First-principles data

Crystal	System	Functional	Remark	Electronic density of states near the Fermi level (within about 0.2 eV) [states/eV per atom]	Spin polarization near EF [%]	Largest local spin magnetic moment μ_spin [μ_B]
rhombohedral V2O3(11-20) slab	7.2 Å thin film	GGA-PBEsol	doubtful: the cells may be in different spin or electronic states, so their differences needn't come from the stated change	0.524	13.28	0.756